amorphous Al₂O₃/amorphous InGaZnO₄ heterostructure, O atom (bonded to 1 Zn at 1.93 Å, 2 Ga at 1.99 to 2.10 Å and 1 In at 2.14 Å; 2.4 Å from the defect's centre; 3.9 Å into the amorphous InGaZnO4 from the interface) at an O vacancy (charge 0; 3.9 Å into the amorphous InGaZnO4 from the interface) in a stack by HSE06 (remark: one small model of the interface; includes a wider rearrangement of the stack) => intrinsic-atomic-orbital (IAO) charge of O (ground state) -0.91 e
the reaction Al(N(CH3)2)3* → Al(N(CH3)2)2* + N(CH3)2* on Al-terminated θ-CuAl2(001) precovered with 21.9 Cu per nm², 1.83 nm² cell by harmonic transition-state theory on r2SCAN+rVV10//rev-vdW-DF2 (remark: the same calculation in rev-vdW-DF2 missed its lab check on clean surfaces' barriers; the layer has a lower arrangement that the search missed; the surface itself rearranges; the layer rearranges into a lower form than its reference; the layer is metastable; may be too fast, as any rise to the separated fragments isn't counted) => log10 of the reaction probability per collision from the gas (300 °C) 0.0
trigonal Ta₂N in P-3m1, no. 164, Ru randomly substituted for Ta, concentration 18% on the tantalum sublattice, 12.1 per 100 sites overall by PBEsol => root-mean-square displacement of the atoms from their lattice sites 0.17 Å, largest principal strain against the perfect crystal at equal volume (in any cell, uncertain by up to 2 points) 2.1 %
N₂H₄ adsorbed on the Rh(211) surface precovered with 2.8 × 10^14 CH₂CHCH₂/cm², supercell area of 1.07 nm² by optB88-vdW//rev-vdW-DF2 (remark: the same calculation in rev-vdW-DF2 missed its lab check on clean surfaces) => adsorption energy (negative if bound) -1.28 eV, change in adsorption energy from the clean surface (positive if weaker) 0.47 eV
In-Ga-Zn oxide (amorphous, 2:1:2 metal atomic ratio), O atom (bonded to 2 In and 2 Zn; 2.93 Å from the defect) at interstitial H (charge -1; as a hydroxyl; nearest metals In at 2.6 Å, Zn at 2.6 Å, Zn at 2.6 Å, In at 2.7 Å and In at 2.8 Å) by r2SCAN (remark: not checked against measurements; a learned potential made the glass; it may ionize in a larger cell; metals trap two of the electrons, and in HSE06 such forms are almost never as stable as charge +1; without the cell's charged background, about 0.2 eV higher per unit of positive charge; with the core hole its sign may differ) => initial-state O 1s binding-energy shift (relative to its element's mean in the defect-free film) -0.12 eV, initial-state O 1s binding-energy shift (relative to the same atom without the defect) -0.20 eV
quartz (SiO₂) in P3₂21, no. 154, Tc-for-Si substitution, N↑ − N↓ equivalent to 3 μB at q = 0 and 4 μB at q = -1 by DD-r2SCAN (remark: such values missed their lab check) => relaxation energy (charge 0, from the geometry of charge -1) 1.79 eV, Huang Rhys factor (charge 0, from the geometry of charge -1) 77, effective phonon energy (charge 0, along the 0/-1 configuration coordinate) 20 meV, relaxation energy (charge -1, from the geometry of charge 0) 1.72 eV, Huang Rhys factor (charge -1, from the geometry of charge 0) 60, effective phonon energy (charge -1, along the 0/-1 configuration coordinate) 24 meV
amorphous In-Ga-Zn oxide (In:Ga:Zn = 1:3:2), O atom (bonded to 2 Ga and 1 Zn; 3.84 Å from the defect) at an O vacancy with one H 3.8 Å away (charge -1; as H on metal; the missing O was bonded to 3 Ga; the metals nearest to the vacant site are Ga at 1.4 Å, In at 2.1 Å, Zn at 2.4 Å, Ga at 3.3 Å and Ga at 3.4 Å) by HSE06 on r2SCAN geometries (remark: such values missed their lab check; a learned potential made the glass; metals trap two of the electrons, and in HSE06 such forms are almost never as stable as charge +1) => quadrupole coupling C_Q of ¹⁷O 6.20 MHz
As dangling bond (backed by one As, one Ga and one In) with Se in place of the As near the interface of Al₂O₃ on As-terminated In₀.₅Ga₀.₅As(001), 0.9 Å below the upper Al₂O₃/As-terminated In₀.₅Ga₀.₅As(001) interface (interface 1), in the In₀.₅Ga₀.₅As by HISS (remark: one site in one model; includes a wider rearrangement of the stack; the same calculation in HSE06 missed its lab check) => transition level above valence band of In0.5Ga0.5As (0/-2) 0.58 eV
amorphous HfO₂/amorphous In₃GaZn₂O₈ heterostructure, O atom (bonded to 2 Hf at 2.00 to 2.06 Å and 1 Zn at 2.01 Å; 1.0 Å from the defect's centre; 0.9 Å into the amorphous HfO2 from the interface) at an O vacancy (charge +2; 0.1 Å into the amorphous HfO2 from the interface) in a stack by HSE06 (remark: one small model of the interface; includes a wider rearrangement of the stack; atoms move off their sites) => intrinsic-atomic-orbital (IAO) charge of O (ground state) -0.90 e
amorphous Ga-Zn oxide (Ga:Zn = 5:1), O atom (bonded to 3 Ga; 3.38 Å from the defect) at an O vacancy with one H 2.2 Å away (charge -1; as H on metal; the missing O was bonded to 2 Ga and 1 Zn; the metals nearest to the vacant site are Ga at 1.6 Å, Ga at 1.7 Å, Zn at 2.4 Å, Ga at 3.0 Å and Ga at 3.1 Å) by r2SCAN (remark: not checked against measurements; a learned potential made the glass; metals trap two of the electrons; without the cell's charged background, about 0.2 eV higher per unit of positive charge; with the core hole its sign may differ) => initial-state O 1s binding-energy shift (relative to its element's mean in the defect-free film) 0.24 eV, initial-state O 1s binding-energy shift (relative to the same atom without the defect) 0.03 eV
monoclinic HfO2 in P21/c, Ba on Hf's site next to a vacancy of O, charge -1, spin 1/2, on the O site with 3 Hf at a mean 2.08 Å, about C1 symmetry, nucleus: O with 4 Hf at 2.17 to 2.27 Å, 2.19 Å from the atom with the most spin by HSE06 => principal ¹⁷O hyperfine value (smallest in size) -20.0 MHz, principal ¹⁷O hyperfine value (middle in size) -20.4 MHz, principal ¹⁷O hyperfine value (largest in size) -38.6 MHz, core-polarization part of the isotropic ¹⁷O hyperfine coupling 3.90 MHz
Ti2AlN in P63/mmc, MAX-phase structure by PBEsol => lattice constant a 2.964 Å, lattice constant c 13.541 Å; vs lab value: a = 2.99, c = 13.61 Å
Ge-I, Al on a lattice site adjacent to Bi on a lattice site, at the measured lattice, charge 0, C3v symmetry, local vibrational mode: the highest of 2, 2-fold degenerate by RPBE => harmonic wavenumber (64-site cell, one k-point) 407 cm-1
orthorhombic Mo₂C in Pbcn, no. 60, Ir-for-C substitution, Δμ_i ≤ 0 and vacancy E_f ≥ 0 as the only bounds on the rich limits, no limits from other compounds by PBEsol on r2SCAN geometries (remark: not checked against measurements) => solution energy (Mo-rich, Ir from bulk Ir) 4.74 eV, solution energy (C-rich, Ir from bulk Ir) 5.34 eV
cubic MgO in Fm-3m, no. 225, As-for-Mg substitution, 1 × 10²⁰ cm⁻³ neutral defects, each with 1 unpaired spin, at 300 K within the RTA by HSE06 (partly with r2SCAN force constants) + T-matrix and Boltzmann transport (remark: the same calculation in r2SCAN missed its lab check; leaves out scattering by the defect's spin or reorientation) => phonon frequency (below which 50% of the heat is carried) 6.1 THz, phonon mean free path (below which 50% of the heat is carried) 22 nm
wurtzite AlN in P6₃mc, no. 186, Be-for-Al substitution adjacent to a C-for-N substitution, charge +1, spin 1/2, about Cs symmetry, nucleus: N with 4 Al at 1.85 to 1.91 Å, 3.16 Å from the atom with the most spin, mean of 2 alike by DD-PBE0 on HSE06 geometries (remark: this charge is never the stable one) => isotropic ¹⁴N hyperfine coupling a 5.99 MHz, axial ¹⁴N hyperfine coupling b (A∥ = a + 2b) 2.06 MHz, quadrupole coupling eQVzz/h of ¹⁴N -0.37 MHz, net spin on the atom (in its Voronoi cell) 0.037 electrons
Si dangling bond back-bonded to three O atoms near the interface of SiO₂ on Si₀.₅Ge₀.₅(001) strained to Si, 3.6 Å into the amorphous SiO2 from interface 2, total charge 0, reaction: Si-H + HF → Si-F + H2 by r2SCAN+rVV10 + transition-state theory with a kT/h prefactor (remark: one path at one site in one model; not checked against measurements) => log10 of the zero-point-corrected reverse rate per second (at 125 °C) -21.1, log10 of the zero-point-corrected reverse rate per second (at 400 °C) -7.0
isolated Sb adatom on Au(100) by transition-state theory on r2SCAN+rVV10 (remark: this method missed its lab check on barriers) => rate per path of hopping in the easiest direction (25 °C) 0.00032 s⁻¹, rate per path of hopping in the easiest direction (100 °C) 0.49 s⁻¹, rate per path of hopping in the easiest direction (250 °C) 2100 s⁻¹, rate per path of hopping in the easiest direction (400 °C) 210000 s⁻¹
wurtzite polymorph of ZnO with Se substituting for 2.08 of every 100 anions, stress-free Zn₄₈O₄₇Se supercell, coherent polarization reversal via the layered hexagonal structure by r2SCAN+rVV10 => mean travel of the anions relative to the cations 1.259 Å, effective charge of an anion over its travel -1.99 e
orthorhombic Si₂N₂O in Cmc2₁, no. 36, F-for-O substitution adjacent to a P-for-Si substitution, charge -1, spin 1/2, about C1 symmetry, nucleus: Si with 1 O at 1.63 Å and 3 N at 1.70 to 1.73 Å, 4.7 Å from the atom with the most spin by r2SCAN on HSE06 geometries (remark: this charge is never the stable one) => net spin on the atom (in its Voronoi cell) 0.012 electrons
β-Ga₂O₃ in C2/m, no. 12, Hf-for-Ga substitution adjacent to an O self-interstitial, charge 0, spin 1/2, on the Ga site with 6 O at a mean 2.00 Å, about C1 symmetry, nucleus: Hf with 7 O at 2.04 to 2.22 Å, part of the defect, 2.08 Å from the atom with the most spin by r2SCAN on HSE06 geometries (remark: this charge is never the stable one; the isotropic part lacks core polarization) => isotropic ¹⁷⁷Hf hyperfine coupling a -26.4 MHz, axial ¹⁷⁷Hf hyperfine coupling b (A∥ = a + 2b) -0.71 MHz
m-ZrO₂, C-for-O substitution adjacent to a Si-for-Zr substitution, charge +3, spin 1/2, on the O site with 3 Zr at a mean 2.09 Å, about C1 symmetry, nucleus: Zr with 6 O at 2.02 to 2.26 Å and 1 C at 2.73 Å, 2.73 Å from the atom with the most spin by DD-PBE0 on HSE06 geometries (remark: the isotropic part lacks core polarization) => axial ⁹¹Zr hyperfine coupling b (A∥ = a + 2b) -5.53 MHz
zinc-blende GaSb in F-43m, O on Sb's site, net spin 0 μB at charge +1 and 1 μB at charge 0 by HSE06 (remark: one charge is never the lowest (negative U); such energies were too low in their lab check) => vertical emission energy if radiative (electron capture at charge +1) 0.06 eV, vertical photoionization energy (electron release from charge 0) 0.62 eV, vertical emission energy if radiative (hole capture at charge 0) 0.15 eV, vertical photoionization energy (hole release from charge +1) 0.70 eV
the reaction N2H4* → NH2NH* + H* on Ru(10-15) precovered with 1.2 chd per nm², 1.69 nm² cell, chd: 1,3-cyclohexadiene by harmonic transition-state theory on RPBE//rev-vdW-DF2 => log10 of the forward rate constant in s⁻¹ (200 °C) 3.9, log10 of the forward rate constant in s⁻¹ (300 °C) 5.5, log10 of the forward rate constant in s⁻¹ (400 °C) 6.7, log10 of the backward rate constant in s⁻¹ (300 °C, per site at unit coverages) -0.1